Simulation summary

With transition-state theory on r2SCAN+rVV10, we obtain for the reaction [C4H10O3P]* + Mo(cht)(CO)3 → [C4H10O3P]Mo(cht)(CO)2* + CO (Mo(cht)(CO)3 = tricarbonyl(cycloheptatriene)molybdenum) at a full inhibitor layer of butylphosphonic acid (bound by BuPO3H2 + OH* → PC4H10O3* + H2O; 3.4 per nm²), less one molecule per cell, on a-SiO2 slab with 4.1 surface OH per nm² (1.45 nm² surface unit cell, gas-phase pressure of 10 Pa) (remark: not checked against measurements; an unconfirmed saddle; one patch of a glass that a learned potential made; the separated products may be too high; the slab has a lower form; with estimated vibrations) a log10(r_net / s⁻¹) per site at 150 °C, competing reactions neglected of -9.1, a log10(r_net / s⁻¹) per site at 250 °C, competing reactions neglected of -7.5 and a log10(r_net / s⁻¹) per site at 350 °C, competing reactions neglected of -6.4.
With transition-state theory on optB88-vdW//r2SCAN+rVV10, we obtain for the reaction HfCp2Cl2 → Hf(C5H5)2Cl* + Cl* (HfCp2Cl2 = dichlorobis(cyclopentadienyl)hafnium) at a full inhibitor layer of acetylacetone (enol) (bound by Hacac → C5H7O2* + ½ H2; 2.5 per nm²) on clean Ru(0001) (1.57 nm² surface unit cell, gas-phase pressure of 10 Pa) (remark: not checked against measurements; from a constrained structure, not a true saddle; other bonds change too; the inhibitors move aside, over an unknown barrier; the product can fall back, so it assumes a further step that takes 1 s; the top may be a constrained point on the way into the layer; with estimated vibrations) a log10(r_net / s⁻¹) per site at 150 °C, competing reactions neglected of -4.0, a log10(r_net / s⁻¹) per site at 250 °C, competing reactions neglected of -6.0 and a log10(r_net / s⁻¹) per site at 350 °C, competing reactions neglected of -7.3.
Calculations on the reaction NH2* + tBuCOOH → O2CtBu* + NH3 (tBuCOOH = pivalic acid) on a-Si3N4 slab terminated by NH2 (4.3 nm⁻²) and NH (4.3 nm⁻²) (1.16 nm² surface unit cell, gas-phase pressure of 10 Pa) with transition-state theory on rev-vdW-DF2//r2SCAN+rVV10 (remark: this method missed its lab check on sticking probabilities; its edge-sharing tetrahedra may be unusually reactive; one patch of a glass that a learned potential made; the slab has a lower form) yield a log10(r_net / s⁻¹) per site at 150 °C, competing reactions neglected of 0.9, a log10(r_net / s⁻¹) per site at 250 °C, competing reactions neglected of 0.6, a log10(r_net / s⁻¹) per site at 350 °C, competing reactions neglected of 0.4 and a log10(r_net / s⁻¹) per site at 450 °C, competing reactions neglected of 0.3.
With transition-state theory on optB88-vdW//r2SCAN+rVV10, we obtain for the reaction Mo(cht)(CO)3 → Mo(cht)(CO)2* + CO (Mo(cht)(CO)3 = tricarbonyl(cycloheptatriene)molybdenum) at a full inhibitor layer of acetylacetone (enol) (bound by Hacac + OH* → C5H7O2* + H2O; 3.6 per nm²) on a-Al2O3 slab with 7.2 surface OH per nm² (1.11 nm² surface unit cell, gas-phase pressure of 10 Pa) (remark: not checked against measurements; a surface atom is drawn up, over an unknown barrier; an unconfirmed saddle; one patch of a glass that a learned potential made; the slab has a lower form; with estimated vibrations) a log10(r_net / s⁻¹) per site at 150 °C, competing reactions neglected of -23.5, a log10(r_net / s⁻¹) per site at 250 °C, competing reactions neglected of -19.4 and a log10(r_net / s⁻¹) per site at 350 °C, competing reactions neglected of -16.6.
With transition-state theory on HSE06-D3(BJ)//r2SCAN+rVV10, we obtain for the reaction O-H* + HfCp(NMe2)3 → O-Hf(C5H5)(NMe2)2* + HNMe2 (HfCp(NMe2)3 = (cyclopentadienyl)tris(dimethylamido)hafnium) at a full inhibitor layer of hexafluoroacetylacetone (enol) (bound by Hhfac + OH* → C5HO2F6* + H2O; 2.5 per nm²) on a-HfO2 slab with 6.7 surface OH per nm² (1.19 nm² surface unit cell, gas-phase pressure of 10 Pa) (remark: not checked against measurements; from a constrained structure, not a true saddle; one patch of a glass that a learned potential made; the final products' energy is unknown; with estimated vibrations) a log10(r_net / s⁻¹) per site at 150 °C, competing reactions neglected of -59.7, a log10(r_net / s⁻¹) per site at 250 °C, competing reactions neglected of -49.6 and a log10(r_net / s⁻¹) per site at 350 °C, competing reactions neglected of -42.8.
Calculations on the reaction [O]* + Mo(CO)6 → [O]Mo(CO)5* + CO at a full inhibitor layer of CF3COOH (bound by CF3COOH → C2OF3* + O* + ½ H2; 3.9 per nm²) on bare Mo(110) (1.54 nm² cell, gas at 10 Pa) with transition-state theory on r2SCAN+rVV10 (remark: not checked against measurements; with estimated vibrations) yield a log10(r_net / s⁻¹) per site at 150 °C, competing reactions neglected of -21.6, a log10(r_net / s⁻¹) per site at 250 °C, competing reactions neglected of -18.2 and a log10(r_net / s⁻¹) per site at 350 °C, competing reactions neglected of -15.8.